Simulation summary

With DD-r2SCAN, we obtain for C on O's site in monoclinic HfO2 [P21/c] (on the O site with 3 Hf neighbours at a mean 2.08 Å, net spin 0 μB at charge +4 and 1 μB at charge +3, in a metastable form at charge +4) (remark: it has rearranged away from the named sites; the host also self-traps holes; such barriers missed their lab check, and real ones can be far lower) a classical capture barrier from the configuration-coordinate curves (hole capture at charge +3) of 0.35 eV and a Marcus capture barrier (hole capture at charge +3) of 0.31 eV.
With HISS, we obtain for a nitrogen-on-gallium antisite in wurtzite GaN [P6_3mc] (spin-polarized, total moment 1 μB at charge state -1 and 2 μB at charge state -2) (remark: the spin is unsure; from an extrapolated curve; such barriers missed their lab check, and real ones can be far lower) a classical capture barrier from the configuration-coordinate curves (hole capture at charge -2) of 1.25 eV.
With DFT-r2SCAN, we obtain for an arsenic-for-oxygen substitution in beta-Ga2O3 (O site with 3 Ga ligands, mean bond length 1.87 Å, net spin moment 0 μB when the charge is +1 and 1 μB when it is 0, metastable geometry at charge 0) (remark: one charge is never the lowest (negative U); from an extrapolated curve; such barriers missed their lab check, and real ones can be far lower) a classical capture barrier from the configuration-coordinate curves (electron capture at charge +1) of 0.28 eV and a Marcus capture barrier (electron capture at charge +1) of 0.23 eV.
Calculations on the vacancy–arsenic complex (v_O–As_Si) in alpha-quartz SiO2 (net magnetization 1 μB (q = +2), 0 μB (q = +1), metastable geometry for q = +2) with DD-r2SCAN (remark: such barriers missed their lab check, and real ones can be far lower) yield a classical capture barrier from the configuration-coordinate curves (hole capture at charge +1) of 0.11 eV and a Marcus capture barrier (hole capture at charge +1) of 0.04 eV.
With DD-r2SCAN, we obtain for a substitutional selenium impurity in diamond cubic Si [Fd-3m] (spin-polarized, total moment 0 μB at charge state +2 and 1 μB at charge state +1) (remark: such barriers missed their lab check, and real ones can be far lower) a classical capture barrier from the configuration-coordinate curves (hole capture at charge +1) of 1.77 eV and a Marcus capture barrier (hole capture at charge +1) of 1.58 eV.
With DD-r2SCAN, we obtain for an interstitial tantalum atom in 4H-SiC [P6_3mc] (spin-polarized, total moment 1 μB at charge state +2 and 0 μB at charge state +1) (remark: from an extrapolated curve; such barriers missed their lab check, and real ones can be far lower) a classical capture barrier from the configuration-coordinate curves (electron capture at charge +2) of 1.35 eV and a classical capture barrier from the configuration-coordinate curves (hole capture at charge +1) of 1.92 eV.
Calculations on an interstitial iron atom in beta-Si3N4 [P6_3/m] (net magnetization 2 μB (q = 0), 3 μB (q = -1), metastable geometry for q = 0) with DD-r2SCAN (remark: a lower electronic state was found; from an extrapolated curve; such barriers missed their lab check, and real ones can be far lower) yield a classical capture barrier from the configuration-coordinate curves (hole capture at charge -1) of 2.26 eV.
With DFT-r2SCAN, we obtain for the vacancy–beryllium complex (v_Al–Be_Al) in 2H-AlN (spin-polarized, total moment 0 μB at charge state -2 and 1 μB at charge state -3) (remark: the spin is unsure; may be a broken-symmetry spin state; the pair isn't bound at some charges; such barriers missed their lab check, and real ones can be far lower) a classical capture barrier from the configuration-coordinate curves (electron capture at charge -2) of 2.24 eV and a Marcus capture barrier (electron capture at charge -2) of 1.68 eV.
With HISS, we obtain for a rhenium-for-gallium substitution in monoclinic indium gallium zinc oxide InGaZnO4 [P2/m] (cation-ordered structure, total magnetic moment 0 μB for q = +4 and 1 μB for q = +3) (remark: an unsure charge correction; the carrier changes its orbital on the way; from an extrapolated curve; such barriers missed their lab check, and real ones can be far lower) a classical capture barrier from the configuration-coordinate curves (electron capture at charge +4) of 1.02 eV.
Calculations on a ruthenium-for-aluminum substitution in alpha-Al2O3 [R-3c] (spin-polarized, total moment 2 μB at charge state +1 and 1 μB at charge state 0) with DD-r2SCAN (remark: from an extrapolated curve; such barriers missed their lab check, and real ones can be far lower) yield a classical capture barrier from the configuration-coordinate curves (hole capture at charge 0) of 1.63 eV.
Calculations on a ruthenium-for-zirconium substitution in monoclinic ZrO2 [P2_1/c] (spin-polarized, total moment 3 μB at charge state +1 and 2 μB at charge state 0) with DFT-r2SCAN (remark: the host also self-traps holes; such barriers missed their lab check, and real ones can be far lower) yield a classical capture barrier from the configuration-coordinate curves (hole capture at charge 0) of 0.26 eV and a Marcus capture barrier (hole capture at charge 0) of 0.21 eV.